| formula | space group | method | wavelength (dip in reflectance) [nm] | reflectance (dip in reflectance) [%] |
|---|---|---|---|---|
| BaMnGa3 | Pm-3m | r²SCAN | 600 | 44 |
| triclinic Lu4B3C4 | P-1, #2 | r²SCAN | 480 | 29 |
| Y4AgAl12 | Im-3m | r²SCAN | 530 | 58 |
| orthorhombic La3Ru8B6 | Fmmm, #69 | r²SCAN | 560 | 42 |
| cubic La4AgGa12 | Im-3m, #229 | r²SCAN | 650 | 65 |
| cubic BaPdGe | P2_13, #198 | r²SCAN | 430 | 48 |
| cubic Sr2MgSbO6 | Fm-3m, #225 | r²SCAN | 630 | 1 |
| monoclinic Ag3Po2Cl2 | C2/m, #12 | r²SCAN+rVV10 | 640 | 27 |
| orthorhombic YRuP | Pnma, #62 | r²SCAN | 600 | 41 |
| Sc2AgAl8 | P4/mmm | r²SCAN | 670 | 53 |
| monoclinic Tl4N2Br5 | C2/m, #12 | r²SCAN+rVV10 | 530 | 11 |
| monoclinic Sc4SeS4 | C2/m, #12 | r²SCAN | 590 | 10 |
| monoclinic Ca3GaAl3 | C2/m, #12 | r²SCAN | 620 | 52 |
| monoclinic CeAg3Br2Cl6 | C2/m, #12 | r²SCAN+rVV10 | 470 | 9 |
| orthorhombic BaMgPd | Cmcm, #63 | r²SCAN+rVV10 | 560 | 47 |
| MoAlB MAB phase | Cmcm, #63 | r²SCAN | 740 | 40 |